Crystal; Symmetry; Case; Method; Remark; Substitution energy [eV]
Li2TaNbO6; R3; Mn substituting for Li (site 1 of 2), 1 in 8; SCAN; doubtful: it includes the strain energy of another functional's geometry; 2.58
ordered In0.25Ga0.75Se; P3m1, trigonal; substitutional lead on the gallium site (site 3 of 3), site fraction 1/12; PET-OMat-S+D3(BJ) (machine-learned potential); -; 1.32